Calculated properties

Calculations on an In atom (with a share of the trapped electrons; neighbours O at 2.12, 2.13 and 2.14 Å; nearest metal In at 2.88 Å; 1.76 Å from the defect) at an O vacancy (charge 0; the missing O was bonded to 3 In; nearest metals In at 1.8 Å, In at 2.0 Å, In at 2.6 Å, In at 3.5 Å and In at 3.8 Å) in amorphous In2O3 with HSE06 ΔSCF on r2SCAN geometries (remark: not checked against measurements; a learned potential made the glass; the structure isn't a minimum in HSE06) yield a core-level In 3d binding-energy shift (relative to its element's mean in the defect-free film) of -0.20 eV.

With PBEsol on r2SCAN geometries, we obtain for V migration by the vacancy mechanism in Ti2AlN in P63/mmc (on Al's site, paired with a vacancy of Al) (remark: not checked against measurements) a solute-vacancy binding energy (positive if they attract) of -0.01 eV.

With HSE, we obtain for the N–H complex (N_{O}–H_{i}) in cubic Y2O3 (charge -1, spin 1/2, about C1 symmetry, nucleus: O with 4 Y at 2.22 to 2.29 Å, 2.25 Å from the atom with the most spin) (remark: this charge is never the stable one) a net p spin on the atom (in its PAW sphere) of 0.012 electrons.

With binary-encounter-Bethe (BEB) theory on Hartree-Fock orbitals with an ωB97M-V threshold, we obtain for gaseous Nb(tBu)F4 (name: (tert-butyl)tetrafluoroniobium) (remark: not checked against measurements) a peak total electron-impact ionization cross section of 16.5 Å² and an electron energy at the peak of the ionization cross section of 96 eV.